Computed values

We ran N12 on La₆SbAs₂Te₃ (C2/m, monoclinic) and found that its mean atomic volume is 31 Å³ per atom.

When LuAgSSe (R-3m, rhombohedral) is calculated with DFT-r2SCAN (remark: without LO-TO splitting), the highest optical phonon frequency at Γ is 296 1/cm.

We ran DFT-HSE06 on CuNiSi₄ (R-3m, rhombohedral) (remark: without LO-TO splitting) and found that its highest optical phonon frequency at Γ is 352 1/cm.

We ran r2SCAN+D3(BJ) on Sb₂Se₂Te (R-3m, rhombohedral) (-2% [11-20] uniaxial strain) and found that its E(ε) − E(0) is 2.373 meV per atom and its stress along the uniaxial loading direction (positive for tension) is -1.330 GPa.

When ZnSe (zinc(II) selenide) (R3m, rhombohedral) (+2% (0001) biaxial strain, out-of-plane dimension fixed) is calculated with DFT-HSE06, the calculated bandgap is 2.1 eV. Experiment gives unstrained ZnSe (F-43m) a band gap of 2.7 eV (bulk).

We ran PBEsol+D3(BJ)-ATM on MgHfIrIn (F-43m, cubic) and found that its formation energy per atom is -0.5 eV atom⁻¹.

When Cs₂SrPb₂Se₂S₂ (C2/m, monoclinic) is calculated with mBJ (remark: doubtful), the electron band mass is 0.54 m₀.

When Ni3Al (I4/mmm) is calculated with AM05, the calculated bandgap is 0.0 eV. Experimentally, Ni3Al (Cu3Au type, Pm-3m) has a band gap of 0 eV (a metal, no gap).

We ran DFT-r2SCAN on TiNiSi (P4/nmm, tetragonal) and found that its calculated density is 5.639 g/cm^3, its mean nearest-neighbour (NN) spacing is 2.420 Å, its unit cell dimension a is 3.586 Å, its unit cell dimension c is 6.166 Å and its average Ti-site bond length (9 nearest neighbors) is 2.665 Å.

When Rb2HCl (P4/mmm) is calculated with DFT-r2SCAN, the transverse sound velocity vt of the polycrystalline aggregate is 1.799 km/s and the Debye temperature ΘD from the average sound velocity is 185.0 K.

When ZrRuRhGa (F-43m, cubic) (strained +1.12% in shear between [110] and [001]) is calculated with BEEF-vdW, the near-Fermi-level density of states (DOS, window half-width ≈ 0.2 eV) is 0.108 states/eV per atom, the E(ε) − E(0) is 0.519 meV per atom and the σ_shear is 0.967 GPa.

We ran DFT-PBEsol on SrMg₅N₂Sb₂ (I4/mmm, tetragonal) and found that its calculated bandgap is 0.2 eV.

When hexagonal cadmium selenide (-1.5% (11-20) biaxial strain, out-of-plane dimension fixed) is calculated with DFT-HSE06, the calculated minimum direct band gap is 1.641 eV. In experiments on unstrained CdSe (P63mc), the band gap is 1.8 eV (0 K).

We ran DFT-r2SCAN on Cs₂SrPb₂Se₄ (C2/m, monoclinic) (-1.5% (001) biaxial strain) and found that its longest center-to-vertex distance in the Cs coordination polyhedron is 4.572 Å and its εzz (z normal to the (001) plane) is 1.089 %.

When HgSnAs₂ (I-42d, tetragonal) is calculated with DFT-HSE06, the mean atomic volume is 28 Å³ per atom.

We ran DFT-PBEsol on MoS₃ (molybdenum trisulphide) (Imma, orthorhombic) (remark: without LO-TO splitting) and found that its highest optical phonon frequency at Γ is 466 1/cm.